Calculated properties

crystal  space group  system  functional  remark  result
orthorhombic PtSi  Pnma, orthorhombic  freestanding nanowire (growth direction [010], diameter 0.57 nm), 6 atoms/cell, cell formula Pt3Si3, 300 K, I ∥ wire axis  PBEsol on rescaled r2SCAN geometries  not checked against measurements; run without spin, though it may be magnetic  ballistic conductance 3.11 G₀; conductance per unit cross-section in the ballistic limit 0.970 ×10¹⁵ S/m²; conductance per unit cross section relative to bulk in the ballistic limit 2.23; fraction of bulk conductivity at the same constant scattering time 1.78
orthorhombic NiSi  Pnma, orthorhombic  freestanding nanowire (growth direction [100], diameter 1.19 nm), 48 atoms/cell, cell formula Ni24Si24, 300 K, I ∥ wire axis  RPBE on rescaled r2SCAN geometries  not checked against measurements  ballistic quantum conductance at ΔEF = -0.2 eV 4.45 G₀; ballistic quantum conductance at ΔEF = -0.1 eV 4.81 G₀; ballistic quantum conductance at ΔEF = +0.1 eV 4.19 G₀; ballistic quantum conductance at ΔEF = +0.2 eV 5.47 G₀
orthorhombic RhSi  Pnma, orthorhombic  freestanding nanowire (growth direction [001], diameter 0.47 nm), 8 atoms/cell, cell formula Rh4Si4, 300 K, I ∥ wire axis  DFT (r2SCAN)  not checked against measurements; partly reconstructed from the ideal cut; gapped, so only thermal carriers conduct and the value is very unsure  ballistic conductance 0.0144 G₀; conductance per unit cross-section in the ballistic limit 0.0065 ×10¹⁵ S/m²; conductance per unit cross section relative to bulk in the ballistic limit 0.0273; fraction of bulk conductivity at the same constant scattering time 0.0147
cubic Ag  Fm-3m, cubic  freestanding nanowire (growth direction [100], diameter 0.57 nm), longitudinal transport at 300 K, 6 atoms per period  PBEsol on rescaled r2SCAN geometries  not checked against measurements; very sensitive to the Fermi level  ballistic quantum conductance at ΔEF = -0.2 eV 1.39 G₀; ballistic quantum conductance at ΔEF = -0.1 eV 1.08 G₀; ballistic quantum conductance at ΔEF = +0.1 eV 2.97 G₀; ballistic quantum conductance at ΔEF = +0.2 eV 3.00 G₀
cubic ScAl3  Pm-3m, cubic  freestanding nanowire (growth direction [110], diameter 1.16 nm), 36 atoms/cell, cell formula Al27Sc9, 300 K, I ∥ wire axis  PBEsol on rescaled r2SCAN geometries  not checked against measurements  ballistic quantum conductance at ΔEF = -0.2 eV 6.07 G₀; ballistic quantum conductance at ΔEF = -0.1 eV 5.47 G₀; ballistic quantum conductance at ΔEF = +0.1 eV 4.63 G₀; ballistic quantum conductance at ΔEF = +0.2 eV 3.82 G₀
hexagonal Co  P6_3/mmc, hexagonal  freestanding nanowire (growth direction [2-1-10], diameter 1.27 nm), longitudinal transport at 300 K, 30 atoms per period  r2SCAN on rescaled PBEsol geometries  not checked against measurements; the k-mesh may miscount a channel  ballistic conductance 19.8 G₀; conductance per unit cross-section in the ballistic limit 1.19 ×10¹⁵ S/m²; conductance per unit cross section relative to bulk in the ballistic limit 1.12; fraction of bulk conductivity at the same constant scattering time 1.12; G↑/(G↑ + G↓) in the ballistic limit (↑ = majority spin) 50 %
hexagonal Pd2Si  P-62m, hexagonal  freestanding nanowire (growth direction [0001], diameter 0.79 nm), 12 atoms/cell, cell formula Pd8Si4, 300 K, I ∥ wire axis  DFT (r2SCAN)  not checked against measurements; very sensitive to the Fermi level  ballistic quantum conductance at ΔEF = -0.2 eV 2.45 G₀; ballistic quantum conductance at ΔEF = -0.1 eV 2.91 G₀; ballistic quantum conductance at ΔEF = +0.1 eV 1.40 G₀; ballistic quantum conductance at ΔEF = +0.2 eV 1.02 G₀
cubic Ir  Fm-3m, cubic  freestanding nanowire (growth direction [110], diameter 0.82 nm), longitudinal transport at 300 K, 10 atoms per period  PBEsol + non-self-consistent spin-orbit coupling on rescaled r2SCAN geometries  not checked against measurements; functionals differ widely on its moments  ballistic conductance 9.33 G₀; conductance per unit cross-section in the ballistic limit 1.39 ×10¹⁵ S/m²; conductance per unit cross section relative to bulk in the ballistic limit 0.717; fraction of bulk conductivity at the same constant scattering time 0.285
hexagonal TaN  P-6m2, hexagonal  freestanding nanowire (growth direction [10-10], diameter 0.57 nm), 12 atoms/cell, cell formula Ta6N6, 300 K, I ∥ wire axis  DFT (r2SCAN)  not checked against measurements; magnetic here, unlike the bulk, perhaps spuriously; not relaxed again in its lowest spin state; gapped, so only thermal carriers conduct and the value is very unsure; another spin state competes  ballistic conductance 0.0484 G₀; conductance per unit cross-section in the ballistic limit 0.0148 ×10¹⁵ S/m²; conductance per unit cross section relative to bulk in the ballistic limit 0.412; fraction of bulk conductivity at the same constant scattering time 0.109
cubic W  Im-3m, cubic  freestanding nanowire (growth direction [111], diameter 0.61 nm), longitudinal transport at 300 K, 5 atoms per period  PBEsol on rescaled r2SCAN geometries  not checked against measurements  ballistic quantum conductance at ΔEF = -0.2 eV 6.58 G₀; ballistic quantum conductance at ΔEF = -0.1 eV 6.79 G₀; ballistic quantum conductance at ΔEF = +0.1 eV 5.99 G₀; ballistic quantum conductance at ΔEF = +0.2 eV 5.91 G₀
hexagonal WC  P-6m2, hexagonal  freestanding nanowire (growth direction [0001], diameter 0.87 nm), 16 atoms/cell, cell formula W8C8, 300 K, I ∥ wire axis  RPBE on rescaled r2SCAN geometries  not checked against measurements  ballistic conductance 6.35 G₀; conductance per unit cross-section in the ballistic limit 0.824 ×10¹⁵ S/m²; conductance per unit cross section relative to bulk in the ballistic limit 3.60; fraction of bulk conductivity at the same constant scattering time 2.63; G↑/(G↑ + G↓) in the ballistic limit (↑ = majority spin) 48 %
orthorhombic TiSi2  Fddd, orthorhombic  freestanding nanowire (growth direction [100], diameter 0.95 nm), axes chosen so that a < b < c, 24-atom Ti8Si16 repeat unit, axial transport at 300 K  RPBE on rescaled r2SCAN geometries  not checked against measurements; partly reconstructed from the ideal cut; functionals differ widely on its moments; its moments gain little, and may vanish with more k-points  ballistic quantum conductance at ΔEF = -0.2 eV 2.31 G₀; ballistic quantum conductance at ΔEF = -0.1 eV 1.82 G₀; ballistic quantum conductance at ΔEF = +0.1 eV 2.99 G₀; ballistic quantum conductance at ΔEF = +0.2 eV 3.12 G₀
cubic CoSi2  Fm-3m, cubic  freestanding nanowire (growth direction [110], diameter 1.32 nm), 41 atoms/cell, cell formula Co14Si27, 300 K, I ∥ wire axis  RPBE on rescaled r2SCAN geometries  not checked against measurements; functionals differ widely on its moments; its moments gain little, and may vanish with more k-points  ballistic conductance 10.4 G₀; conductance per unit cross-section in the ballistic limit 0.575 ×10¹⁵ S/m²; conductance per unit cross section relative to bulk in the ballistic limit 0.734; fraction of bulk conductivity at the same constant scattering time 0.392; G↑/(G↑ + G↓) in the ballistic limit (↑ = majority spin) 52 %
tetragonal Al2Cu  I4/mcm, tetragonal  freestanding nanowire (growth direction [110], diameter 0.95 nm), 42 atoms/cell, cell formula Al28Cu14, 300 K, I ∥ wire axis  RPBE on rescaled r2SCAN geometries  not checked against measurements  ballistic quantum conductance at ΔEF = -0.2 eV 4.32 G₀; ballistic quantum conductance at ΔEF = -0.1 eV 4.67 G₀; ballistic quantum conductance at ΔEF = +0.1 eV 3.99 G₀; ballistic quantum conductance at ΔEF = +0.2 eV 3.58 G₀
tetragonal WSi2  I4/mmm, tetragonal  freestanding nanowire (growth direction [110], diameter 0.82 nm), 18 atoms/cell, cell formula W6Si12, 300 K, I ∥ wire axis  DFT (r2SCAN)  not checked against measurements; partly reconstructed from the ideal cut  ballistic quantum conductance at ΔEF = -0.2 eV 4.00 G₀; ballistic quantum conductance at ΔEF = -0.1 eV 4.03 G₀; ballistic quantum conductance at ΔEF = +0.1 eV 4.17 G₀; ballistic quantum conductance at ΔEF = +0.2 eV 4.87 G₀
cubic AlIr  Pm-3m, cubic  freestanding nanowire (growth direction [110], diameter 0.8 nm), 16 atoms/cell, cell formula Al8Ir8, 300 K, I ∥ wire axis  PBEsol + non-self-consistent spin-orbit coupling on rescaled r2SCAN geometries  not checked against measurements  ballistic conductance 3.70 G₀; conductance per unit cross-section in the ballistic limit 0.566 ×10¹⁵ S/m²; conductance per unit cross section relative to bulk in the ballistic limit 1.85; fraction of bulk conductivity at the same constant scattering time 1.09